First-principles data

When a neutral missing La atom (5-fold site) in a sheet of La$_{2}$C$_{2}$IBr (24-atom supercell) is calculated with DFT-LDA (remark: doubtful), the work function is 5.0 eV.
We ran DFT (PBEsol) on the (001) surface of LiNiO2 [I41/amd] (8.3 Å film) and found that its work function is 5.0 eV.
We ran r2SCAN meta-GGA on the (0001) surface plane of Cu$_{3}$Ga [P6$_{3}$/mmc, No. 194] (4.3 Å thick film) and found that its work function is 4.6 eV.
When a (111)-oriented slab of Au (approx. thickness 12 Å, Cu instead of the outermost Au) is calculated with DFT (PBEsol), the work function is 4.5 eV.
We ran BLYP on a (10-10)-oriented slab of CaLi$_{2}$ (roughly 11 angstroms thick) and found that its work function is 2.4 eV.
When the (001) surface plane of CuAu$_{2}$ [C2/c, No. 15] (11.4 Å thick film) is calculated with DFT (PBEsol), the work function is 5.2 eV.
We ran DFT (PBE) on the (10-11) surface plane of SnGe$_{2}$ [P-3m1, No. 164] (3.5-Å-thick slab passivated with hydrogen) and found that its work function is 4.5 eV.
We ran r2SCAN meta-GGA on the (100) surface of Ta2Mo2CN [I-4m2] (6.5 Å film) and found that its work function is 4.1 eV.
We ran DFT (PBE) on a sheet of NbWS4 and found that its work function is 5.9 eV.
When a freestanding sheet of Fe$_{2}$PBr [P4mm, No. 99] (3L) is calculated with PBE+rVV10L (remark: doubtful), the work function is 5.4 eV.
We ran r2SCAN meta-GGA on the (0001) surface plane of Mo$_{2}$P$_{2}$O [R-3m, No. 166] (12.4 Å thick film) and found that its work function is 4.8 eV.
When the (110) surface of Fe3Si [Fm-3m] (3.9 Å film) is calculated with DFT (PBE), the work function is 4.6 eV.
When the (001) surface plane of TiAl$_{2}$ [I4$_{1}$/amd, No. 141] (18.1 Å thick film) is calculated with DFT (PBE), the work function is 4.0 eV.
When the (100) surface plane of HfZrN [Pmn2$_{1}$, No. 31] (8.2 Å thick film) is calculated with DFT-LDA, the work function is 2.9 eV.
When the (110) surface of D03 Fe3Ga [Fm-3m] (6.0 Å film) is calculated with DFT (PBEsol), the work function is 4.8 eV.
When the (100) surface plane of Nb$_{2}$MoN$_{3}$ [Cmcm, No. 63] (13.1 Å thick film) is calculated with DFT-LDA, the work function is 4.1 eV.
We ran DFT (PBEsol) on the (10-10) surface plane of NiAs-type TiS (8.3 Å thick film) and found that its work function is 4.0 eV.
When F replacing O in a sheet of CdH$_{2}$O$_{2}$ (substituted fraction x = 1/14) is calculated with HSE06+D3(BJ) (remark: doubtful), the work function is 1.7 eV.
We ran DFT (PBEsol) on the (110) surface plane of TiGeSi [Fdd2, No. 43] (4.2 Å thick film) and found that its work function is 4.5 eV.
When the (110) surface plane of PtNiSi$_{2}$ [P4mm, No. 99] (9.2 Å thick film) is calculated with RPBE, the work function is 4.7 eV.
When a freestanding sheet of TaAsBr [R3m, No. 160] (2L) is calculated with PBE+rVV10L (remark: doubtful), the work function is 3.9 eV.
We ran r2SCAN meta-GGA on the (110) surface plane of Ta [Im-3m, No. 229] (18.6 Å thick film) and found that its work function is 4.9 eV. As measured, it has a work function of 4.8 eV (single crystal, (110) face, linear temperature fit extrapolated to 0 K, thermionic emission).
We ran rev-vdW-DF2 on a freestanding sheet of CdI2-type FeBr$_{2}$ (3L) and found that its work function is 5.4 eV.
When the (110) surface plane of MgLaAuAl [F-43m, No. 216] (12.7 Å thick film) is calculated with DFT (PBE), the work function is 3.5 eV.